First-principles data

| Formula | Symmetry | System | Functional | Surface energy per unit area [J/m²] |
|---|---|---|---|---|
| perovskite NaSbO3 | Pnma | (121) surface | r2SCAN | 1.4 |